First-principles data

[DFT (LDA)] GeSi5 (P3m1, No. 156), -1.5% biaxial strain in the (0001) plane: strain energy per atom = 6.344 meV/atom, direction-averaged in-plane stress σip (positive for tension) = -3.420 GPa
[Tersoff (force field)] Ge3Si2 (R-3m), +4.5% biaxial strain in the (0001) plane: strain energy per atom = 49.26 meV/atom, direction-averaged in-plane stress σip (positive for tension) = 7.562 GPa